Computed values

Calculations on a single Hf adatom on uncoated GaN(10-10) with HSE06+D3(BJ)//r²SCAN+rVV10 (remark: the same calculation in r2SCAN+rVV10 missed its lab check on metal adatoms; the adatom is metastable, as it's lower once it enters or rearranges the surface) yield an adsorption energy from the free atom (negative if bound) of -5.565 eV.
Calculations on an isolated Nb adatom on Pd(100) with r²SCAN+rVV10 (remark: this method missed its lab check on metal adatoms; the adatom is metastable, as it's lower once it enters or rearranges the surface; the slab's magnetism may be an artefact) yield an adsorption energy from the free atom (negative if bound) of -7.089 eV.
With r²SCAN+rVV10, we obtain for Ni/Ru(0001) (single adatom, 1.5% biaxial tensile strain) (remark: this method missed its lab check on metal adatoms) an adsorption energy from the free atom (negative if bound) of -4.130 eV.
Calculations on Mn/W(110) (single adatom, 1.5% biaxial tensile strain) with r²SCAN+rVV10 (remark: this method missed its lab check on metal adatoms) yield an adsorption energy from the free atom (negative if bound) of -3.596 eV.
With RPBE, we obtain for Ag/Rh(111) (single adatom, 3% biaxial compression) (remark: the same calculation in r2SCAN+rVV10 missed its lab check on metal adatoms) an adsorption energy from the free atom (negative if bound) of -1.947 eV.
With RPBE, we obtain for an isolated V adatom on Ni(100) (remark: the same calculation in r2SCAN+rVV10 missed its lab check on metal adatoms; functionals disagree on its spin) an adsorption energy from the free atom (negative if bound) of -4.089 eV.
With rev-vdW-DF2, we obtain for a single N adatom on bare W-terminated WC(0001) (remark: not checked against measurements) an adsorption energy from the free atom (negative if bound) of -7.307 eV.
With DFT-PBEsol, we obtain for a single Mn adatom on Au(111) under 3% of biaxial tension (remark: the same calculation in r2SCAN+rVV10 missed its lab check on metal adatoms) an adsorption energy from the free atom (negative if bound) of -3.176 eV.
With RPBE, we obtain for an isolated Cl adatom on Ir(110) (remark: not checked against measurements) an adsorption energy from the free atom (negative if bound) of -3.130 eV.
Calculations on a single Y adatom on TiN(111), with a full layer of O in the places of the next N with RPBE (remark: the same calculation in r2SCAN+rVV10 missed its lab check on metal adatoms; an idealized termination) yield an adsorption energy from the free atom (negative if bound) of -5.627 eV.
Calculations on a single Pb adatom on monolayer WSe2 with DFT-PBEsol (remark: the same calculation in r2SCAN+rVV10 missed its lab check on metal adatoms) yield an adsorption energy from the free atom (negative if bound) of -0.930 eV.
Calculations on a single Pb adatom on bare α-Al2O3(0001) with DFT-PBEsol (remark: the same calculation in r2SCAN+rVV10 missed its lab check on metal adatoms) yield an adsorption energy from the free atom (negative if bound) of -1.805 eV.
Calculations on an isolated Y adatom on Co(0001) with r²SCAN+rVV10 (remark: this method missed its lab check on metal adatoms) yield an adsorption energy from the free atom (negative if bound) of -5.347 eV.
With RPBE, we obtain for an isolated Cl adatom on Zn(0001) (remark: not checked against measurements) an adsorption energy from the free atom (negative if bound) of -2.875 eV.
Calculations on the Co adatom on pseudomorphic 2 ML Ru/Cu(111) with DFT-PBEsol (remark: the same calculation in r2SCAN+rVV10 missed its lab check on metal adatoms; the adatom is partly embedded, or the surface buckles under it; probably depends on the cell's size; the added element's arrangement is assumed) yield an adsorption energy from the free atom (negative if bound) of -6.703 eV.
Calculations on a lone Fe adatom on the bare (010) face of NiSi (space group No. 62 in the Pnma setting, b shortest) with rev-vdW-DF2 (remark: the same calculation in r2SCAN+rVV10 missed its lab check on metal adatoms; probably depends on the cell's size; functionals disagree on its spin; the thin slab distorts; the surface is metastable, as it has a lower form) yield an adsorption energy from the free atom (negative if bound) of -4.938 eV.
Calculations on an isolated Pd adatom on Pt(100) with RPBE (remark: the same calculation in r2SCAN+rVV10 missed its lab check on metal adatoms) yield an adsorption energy from the free atom (negative if bound) of -3.185 eV.
With rev-vdW-DF2, we obtain for a single adsorbed Ga atom on θ-TaN(0001) bearing a full NH layer at the next N positions (remark: the same calculation in r2SCAN+rVV10 missed its lab check on metal adatoms; an idealized termination) an adsorption energy from the free atom (negative if bound) of -2.288 eV.
Calculations on an isolated Pd adatom on Mg(0001) with DFT-PBEsol (remark: the same calculation in r2SCAN+rVV10 missed its lab check on metal adatoms) yield an adsorption energy from the free atom (negative if bound) of -4.147 eV.
Calculations on a single H adatom on uncoated InAs(110) with rev-vdW-DF2 (remark: not checked against measurements) yield an adsorption energy from the free atom (negative if bound) of -1.908 eV.
Calculations on a single Ni adatom on monolayer 1T-HfSe2 with r²SCAN+rVV10 (remark: this method missed its lab check on metal adatoms) yield an adsorption energy from the free atom (negative if bound) of -4.008 eV.
Calculations on an isolated In adatom on Ag(100) with DFT-PBEsol (remark: the same calculation in r2SCAN+rVV10 missed its lab check on metal adatoms) yield an adsorption energy from the free atom (negative if bound) of -2.846 eV.
Calculations on a single Bi adatom on one-layer MoTe2 with HSE06+D3(BJ)//r²SCAN+rVV10 (remark: the same calculation in r2SCAN+rVV10 missed its lab check on metal adatoms) yield an adsorption energy from the free atom (negative if bound) of -0.670 eV.
With DFT-PBEsol, we obtain for an isolated O adatom on Ta(100) (remark: not checked against measurements) an adsorption energy from the free atom (negative if bound) of -8.197 eV.